First-principles data

the reaction H2O2* → OOH* + H* on Ir(111) precovered with 2.9 CH2CHCH2 per nm², 1.03 nm² cell / rev-vdW-DF2 (remark: this method missed its lab check on clean surfaces' barriers; it binds differently on the clean surface) / transition-state destabilisation relative to the clean surface, both energies referenced to the gas (positive = less stable): -0.04 eV
bond-breaking step SiH(CH₃)₃* → Si(CH₃)₃* + hydrogen adatom on ruthenium (0001) with a preadsorbed CH₃ density of 5.9 nm⁻², cell cross-section 1.02 nm^2 / optB88-vdW//rev-vdW-DF2 (remark: the same calculation in rev-vdW-DF2 missed its lab check on clean surfaces' barriers; the clean surface's value is doubtful) / transition-state destabilisation relative to the clean surface, both energies referenced to the gas (positive = less stable): -0.03 eV
reaction Rh(C2H4)2(acac)* → Rh(CH3C(O)CHC(CH2)O)(C2H4)2* + H* on Rh(111) precovered with 10.2 O per nm², 1.57 nm² cell, acac: acetylacetonate / RPBE//rev-vdW-DF2 (remark: it binds differently on the clean surface) / transition-state destabilisation relative to the clean surface, both energies referenced to the gas (positive = less stable): 1.01 eV
reaction Al(CH₃)₂Cl* → Al(CH₃)₂* + Cl* on Al-terminated Al₃Ta(110) precovered with 8.6 CH₃O per nm², cell cross-section 1.4 nm^2 / optB88-vdW//rev-vdW-DF2 (remark: the same calculation in rev-vdW-DF2 missed its lab check on clean surfaces' barriers; the layer has a lower arrangement that the search missed; the saddle has no imaginary mode on a rigid slab; the surface itself rearranges; the layer rearranges into a higher form than its reference, and a lower one may exist; it binds differently on the clean surface; the clean surface's value is doubtful) / transition-state destabilisation relative to the clean surface, both energies referenced to the gas (positive = less stable): 2.26 eV
the reaction SiH2I2* → SiHI2* + H* on Si-terminated CoSi2(111) precovered with 9.0 Cl per nm², 1.12 nm² cell / rev-vdW-DF2 (remark: this method missed its lab check on clean surfaces' barriers; the surface itself rearranges; the layer rearranges into a higher form than its reference, and a lower one may exist; may include a further rebuilding of the surface; the clean surface's value is doubtful) / transition-state destabilisation relative to the clean surface, both energies referenced to the gas (positive = less stable): 1.94 eV
cleavage of Ni(CH₂CHCH₂)₂* into Ni(CH₂CHCH₂)(CH₂CHCH)* and H* on NiSi(111) with Ni/Si termination and 2.6 preadsorbed H per nm², cell cross-section 1.16 nm^2 / r2SCAN+rVV10//rev-vdW-DF2 (remark: the same calculation in rev-vdW-DF2 missed its lab check on clean surfaces' barriers; the layer rearranges into a higher form than its reference, and a lower one may exist; it binds differently on the clean surface) / transition-state destabilisation relative to the clean surface, both energies referenced to the gas (positive = less stable): 0.56 eV
the reaction NbF5* + Si* → NbF4* + SiF* on Si-terminated NbSi2(10-12) precovered with 13.7 Si per nm², 1.53 nm² cell / rev-vdW-DF2 (remark: this method missed its lab check on clean surfaces' barriers; the layer has a lower arrangement that the search missed; the surface itself rearranges) / transition-state destabilisation relative to the clean surface, both energies referenced to the gas (positive = less stable): 0.03 eV
bond-breaking step CH₃CH(CH₃)OH* → CH₃CH(CH₃)O* + hydrogen adatom on molybdenum (110) with a preadsorbed (CH₃)₃CN density of 2.9 nm⁻², cell cross-section 1.75 nm^2 / rev-vdW-DF2 (remark: this method missed its lab check on clean surfaces' barriers; the clean surface's cell may differ in width) / transition-state destabilisation relative to the clean surface, both energies referenced to the gas (positive = less stable): 0.48 eV
Al(CH₃)₃* → Al(CH₃)₂* + CH₃* step on a mixed Al/Rh-terminated RhAl(110) slab carrying 3.0 co-adsorbed CH₂CHCH₂ per nm², cell cross-section 1.01 nm^2 / optB88-vdW//rev-vdW-DF2 (remark: the same calculation in rev-vdW-DF2 missed its lab check on clean surfaces' barriers; the barrier may be too high, as the path starts above the reactants' lowest state; the saddle has no imaginary mode on a rigid slab; the layer rearranges into a higher form than its reference, and a lower one may exist; the clean surface's value is doubtful) / transition-state destabilisation relative to the clean surface, both energies referenced to the gas (positive = less stable): 0.95 eV
reaction TiCpCl3* → Ti(cyclo[CCHCHCHCH])Cl3* + H* on Al-terminated γ-TiAl(110) precovered with 6.6 H per nm², cell cross-section 1.37 nm^2 / RPBE//rev-vdW-DF2 (remark: the layer has a lower arrangement that the search missed; counts from the reactant's rearranged layer; the top may be too high, as its layer is in a higher form than the reactant's; it binds differently on the clean surface) / transition-state destabilisation relative to the clean surface, both energies referenced to the gas (positive = less stable): -0.58 eV
reaction Cu(P(CH3)3)(Cp)* → Cu(P(CH3)3)* + (Cp)* on Al-terminated θ-CuAl2(001) precovered with 3.3 (Cp) per nm², cell cross-section 1.83 nm^2 / RPBE//rev-vdW-DF2 (remark: the barrier may be far too high, as the path may not begin at the reactant's lowest pose; the surface itself rearranges; the layer rearranges into a higher form than its reference, and a lower one may exist; the search may have missed a lower arrangement of the layer; it binds differently on the clean surface) / transition-state destabilisation relative to the clean surface, both energies referenced to the gas (positive = less stable): 2.80 eV
Co(CO)₃(NO)* → Co(CO)₂(NO)* + CO* step on a mixed Al/Co-terminated CoAl(110) slab carrying 2.2 co-adsorbed CH₃CH(CH₂)CH₃ per nm², cell cross-section 0.91 nm^2 / RPBE//rev-vdW-DF2 (remark: the saddle is mainly another motion than the bond's breaking; the clean surface's value is doubtful; it binds differently on the clean surface; the top lies below the separated reactants or products) / transition-state destabilisation relative to the clean surface, both energies referenced to the gas (positive = less stable): 0.32 eV
SiH₃CH₃* → CH₃* + SiH₃* step on a mixed Co/Si-terminated CoSi(100) slab carrying 3.4 co-adsorbed CH₂CHCH₂ per nm², cell cross-section 1.17 nm^2 / rev-vdW-DF2 (remark: this method missed its lab check on clean surfaces' barriers; the layer rearranges into a higher form than its reference, and a lower one may exist; the clean surface's value is doubtful) / transition-state destabilisation relative to the clean surface, both energies referenced to the gas (positive = less stable): 0.75 eV
bond scission in SiCl₄* giving SiCl₃* + Cl* on Si-terminated tetragonal WSi₂(112) after adsorption of an additional 14.5 Si atoms nm⁻², cell cross-section 1.24 nm^2 / rev-vdW-DF2 (remark: this method missed its lab check on clean surfaces' barriers; the search may have missed a lower arrangement of the layer; the saddle is mainly another motion than the bond's breaking; the clean surface's value is doubtful; it binds differently on the clean surface) / transition-state destabilisation relative to the clean surface, both energies referenced to the gas (positive = less stable): -0.02 eV
SiH₃Cl* → SiH₃* + Cl* step on a RhSi(011) surface (MnP type, b < a < c) terminated by Si and precovered with 12.6 Si atoms per nm², cell cross-section 1.58 nm^2 / optB88-vdW//rev-vdW-DF2 (remark: the same calculation in rev-vdW-DF2 missed its lab check on clean surfaces' barriers; the search may have missed a lower arrangement of the layer; it binds differently on the clean surface; the clean surface's value is doubtful) / transition-state destabilisation relative to the clean surface, both energies referenced to the gas (positive = less stable): 0.65 eV
surface reaction SiH₄* → SiH₃* + H* on silicon-terminated tetragonal MoSi₂(112) precovered with 1.8 C₆H₆/nm², cell cross-section 1.65 nm^2 / r2SCAN+rVV10//rev-vdW-DF2 (remark: the same calculation in rev-vdW-DF2 missed its lab check on clean surfaces' barriers; the clean surface's cell may differ in width; it binds differently on the clean surface) / transition-state destabilisation relative to the clean surface, both energies referenced to the gas (positive = less stable): 0.05 eV